Calculated properties

crystal	system	method	remark	internuclear distance of the fluorine-molybdenum bond [angstrom]	z − z(top heavy atom of the adsorbate-free surface) [angstrom]
amorphous SiO2 with 2.1 OSiMe3 and 2.1 OH per nm²	F atom (in F5Mo; bonded to Mo; one of 5 alike) of reacted MoF6 (split into CH3F5Mo (with CH3 from the slab, with no bond to the surface) and F (on Si)), at a coverage of 0.69/nm²	r²SCAN+rVV10	one small patch, and a learned potential made the glass; the surface is metastable, as it has a lower form; other products may be lower	1.84	1.4